First-principles data

- monoclinic Hf2SnS6 (space group C2/m), free-standing 2D crystal, 1 layer: PW91 conduction band minimum below the vacuum level 5.58 eV
- monoclinic Bi4SeTe5 (space group P2/m), free-standing 2D crystal, 2 layers: DFT (LDA) conduction band minimum below the vacuum level 4.84 eV
- (11-20) trigonal MnZnOS surface (space group P3m1), 7.3 Å film: DFT-PBE conduction band minimum below the vacuum level 3.79 eV
- (100) monoclinic Mg5CdO6 surface (space group C2/m), 13.9 Å film: DFT-PBE conduction band minimum below the vacuum level 3.35 eV
- rhombohedral SnBiSbTe4 (space group R3m), free-standing 2D crystal, 2 layers: DFT (r2SCAN) (remark: doubtful) conduction band minimum below the vacuum level 4.22 eV
- (010) monoclinic InTaO4 surface, 11.6 Å film: DFT-PBEsol conduction band minimum below the vacuum level 3.96 eV
- HPbOBr (space group Pnma), (100) surface, 7.3 Å film: LAK conduction band minimum below the vacuum level 3.46 eV
- (001) tetragonal Cu2S surface (space group P4_32_12), 7.8 Å film: DFT (r2SCAN) conduction band minimum below the vacuum level 3.48 eV [measured: Cu2S (phase not stated): electron affinity = 4.4 eV]
- rhombohedral MoS2, free-standing 2D crystal, 3 layers: DFT (LDA) (remark: doubtful) conduction band minimum below the vacuum level 4.42 eV [measured: MoS2 (P63/mmc): electron affinity = 4 eV]
- HfZr2Se6, S-on-Se substitution (S_Se) in a sheet, 1 in 24: RPBE conduction band minimum below the vacuum level 4.99 eV
- (10-11) trigonal TiO2 surface (space group P3_121), 7.8 Å film: DFT (r2SCAN) conduction band minimum below the vacuum level 4.42 eV [measured: TiO2 (rutile, P42/mnm): electron affinity = 3.9 eV (approximate)]
- HfO2 (space group P42/nmc), (100) surface, 10.8 Å film: DFT-PBEsol conduction band minimum below the vacuum level 2.14 eV [measured: HfO2 (phase not stated): electron affinity = 2.7 eV]
- (010) Rh2O3(II)-type In2O3 surface, 8.3 Å film: DFT-PBEsol conduction band minimum below the vacuum level 5.97 eV [measured: In2O3 (Ia-3): electron affinity = 4.5 eV]
- monoclinic Li2ZrO3 (space group C2/c), (010) surface, 13.6 Å film: DFT-PBE conduction band minimum below the vacuum level 2.48 eV
- (0001) β-Si3N4 surface, 7.3 Å film: PBE+D3(BJ) conduction band minimum below the vacuum level 4.07 eV [measured: Si3N4 (amorphous): electron affinity = 2 eV]
- (11-20) rhombohedral TlBiTe2 surface (space group R-3m), 9.0 Å film: DFT-PBE conduction band minimum below the vacuum level 3.78 eV